Simulation summary

* Cs2MgPbTe4 (space group I-42m): PBEsol (remark: without LO-TO splitting) highest-frequency Γ mode without LO–TO splitting 233 cm-1
* VPtNi (space group P-6m2): PBEsol (remark: without LO-TO splitting) highest-frequency Γ mode without LO–TO splitting 290 cm-1
* As$_2$HgSn (space group I$\bar{4}$2d, #122): HSE06 calculated energy band gap 0.00 eV
* Zr2CO (space group R-3m): PBEsol lowest ω$_{opt}$(Γ) (< 0 if imaginary) 182.9 cm-1, phonon-induced electrical resistivity parallel to the basal plane at 300 K 11.81 micro-ohm cm, phonon-induced electrical resistivity in the c direction at 300 K 31.98 micro-ohm cm, λ$_{ep}$ 0.454, electronic mean free path at T = 300 K 7.940 nm
* Ag2SnSTe2 (space group Cmc21): r2SCAN mass density 5.700 g/cm3, ⟨d$_{NN}$⟩ 2.601 Å, a-axis length 13.44 Å, length of lattice vector b 7.567 Å, c 7.124 Å, mean separation ⟨d⟩ between tellurium and its 4 closest neighbors 2.783 Å
* CaMgO2 (space group Pmmn), +0.8% biaxial strain in the (001) plane: BLYP E$_{strained}$ − E$_{unstrained}$ 1.129 meV/atom, mean biaxial stress (tension positive) 2.064 GPa
* Sb2SO6 (space group C2/c): r2SCAN lowest ω$_{opt}$(Γ) (< 0 if imaginary) 44.54 cm-1, average high-frequency dielectric constant 3.888, directionally averaged long-wavelength refractive index 1.972
* Co$_2$GeZn$_2$ (space group P$\bar{3}$m1, #164), under uniaxial strain of -1.6% in the [11$\bar{2}$0] direction: r2SCAN average transverse strain 0.539 %
* AgSe$_2$Y (space group P$\bar{3}$m1, #164): RPA@r²SCAN E$_{form}$ -1.40 eV/atom
* Pd2Si3 (space group P63/mmc), on the lattice of Ni2Si3: LDA DOS within ~0.2 eV of E$_F$ 0.212 states/eV per atom
* SrCaMg4P2As2 (space group Cm): MS1 cell volume per atom 23.6 Å³/atom
* AgCaLaS$_3$ (space group P2$_1$/m, #11): LDA (remark: doubtful: it includes the strain energy of another functional's geometry) E$_{form}$ -1.73 eV/atom
* AgGaSrZn (space group R3m, #160): r2SCAN DOS within ~0.2 eV of E$_F$ 0.480 states/eV per atom, average electron speed at the Fermi level 5.816 10⁵ m/s
* NbS$_8$W$_3$ (space group C2/m, #12): r²SCAN+D3(BJ) E$_{form}$ -0.83 eV/atom
* Li2HfI6 (space group R-3): r²SCAN+D3(BJ) (remark: without LO-TO splitting) highest-frequency Γ mode without LO–TO splitting 240 cm-1
* Ga4SeS3 (space group Cm): rVV10 calculated minimum vertical band gap 0.807 eV
* half-Heusler GeIrNb: PBEsol on HSE06 bands + SOC isotropic average of the electron mobility at T = 300 K 696.7 cm² V⁻¹ s⁻¹, p-type carrier mobility at 300 K (orientational average) 120.0 cm² V⁻¹ s⁻¹
* Hf$_2$N$_3$V$_2$ (space group Imm2, #44): PBEsol resistivity ρ at 300 K 77.2 micro-ohm cm
* NbCrC2 (space group P4/mmm): HSE06 DOS within ~0.4 eV of E$_F$ 0.146 states/eV per atom, DOS spin polarization near E$_F$ -1.40 %, highest Γ-point phonon frequency of the simulation cell 640.1 cm-1, highest spin magnetic moment among all atomic sites 2.524 Bohr magnetons, mixing energy relative to NbC and CrC in the Fm$\bar{3}$m structure -28.42 meV/atom
* AlBN$_2$ (space group R3m, #160), at a pressure of 15 GPa: DD-RSH-CAM calculated minimum vertical band gap 6.128 eV
* Ni6InSn (space group P-6m2): MACE-MPA-0 (machine-learned potential) elastic modulus C$_{44}$ 58.62 GPa, VRH Poisson's ratio 0.324, polycrystalline longitudinal sound velocity 5.083 km/s, aggregate shear-wave velocity V$_S$ 2.595 km/s, θ$_D$ from the mean sound velocity 368.4 K
* Cd$_3$SeSnTe$_3$ (space group R3m, #160): HSE06 calculated energy band gap 0.00 eV
* Co$_3$Ge$_2$Sn$_2$ (space group Immm, #71): r²SCAN+rVV10 cell volume per atom 15.1 Å³/atom
* ScW$_4$Zr (space group F$\bar{4}$3m, #216): PET-OMAD-S (machine-learned potential) polycrystalline longitudinal sound velocity 4.733 km/s, aggregate shear-wave velocity V$_S$ 2.369 km/s, θ$_D$ from the mean sound velocity 301.4 K
* Nb$_4$Rh$_4$SbSn$_3$ (space group P$\bar{4}$3m, #215), ε$_{biax}$ = -0.5% in the (111) plane: HSE03 cell volume per atom 19.2 Å³/atom
* HfNiSi (space group I4/mmm): r2SCAN DOS within ~0.2 eV of E$_F$ 0.600 states/eV per atom, Drude ħω_p (rms average over x, y and z) 4.257 eV, intraband plasma energy for polarisation parallel to the basal plane 3.408 eV, bare c-axis plasma frequency ω$_p$,c 5.580 eV, orientation-averaged ρλ product 11.00 10⁻¹⁶ Ω m², product of resistivity and electron mean free path in the ab plane 14.25 10⁻¹⁶ Ω m²
* SrCu2Ga (space group R-3m): N12 calculated energy band gap 0.00 eV
* Pt$_2$SrZr$_2$ (space group I4/mmm, #139): r2SCAN calculated energy band gap 0.00 eV
* NiGa2Al6 (space group P-62m): r²SCAN-L E$_{form}$ -0.15 eV/atom
* As$_2$Ga$_5$P$_2$Sb (space group I$\bar{4}$m2, #119): GFN1-xTB (tight binding) cell volume per atom 24.3 Å³/atom
* B-O$_5$Ta$_2$ (space group C2/c, #15), at a pressure of 3 GPa: PBEsol calculated energy band gap 3.23 eV; vs measured: O5Ta2 (phase not stated) at ambient pressure: band gap = 3.9 eV
* Zr2PdZn3In2 (space group P-4m2), on the lattice of Zr2PdCu3In2: PBEsol DOS within ~0.2 eV of E$_F$ 0.416 states/eV per atom